First-principles data

| Formula | Symmetry | System | Method | Theoretical lowest direct bandgap [eV] |
|---|---|---|---|---|
| Cd3SnS4 | I-42m | on the lattice of Cd3SnSe4 | hybrid DFT (HSE06) | 2.404 |